Simulation summary

compound & system & functional & remark & calculated mean energy of the second-lowest majority-spin impurity band in the gap (above the valence band edge) [eV] & calculated bottom of the second-lowest majority-spin impurity band in the gap (above the valence band edge) [eV] & calculated top of the second-lowest majority-spin impurity band in the gap (above the valence band edge) [eV] & filling of the second-lowest majority-spin impurity band in the gap [%] & share on O of the second-lowest majority-spin impurity band in the gap [%] & share on O's neighbors of the second-lowest majority-spin impurity band in the gap [%] \\
\hline
heavily oxygen-doped 3C-SiC (F-43m, doping concentration 1.5×10²¹ cm⁻³, 3.12% Si-site substitution) & ordered neutral dopants, lattice constants fixed at pristine r2SCAN values, dopant site symmetry mm2, SOC neglected & LAK on r2SCAN geometries & not checked against measurements & 0.60 & 0.49 & 0.77 & 100 & 23 & 44 \\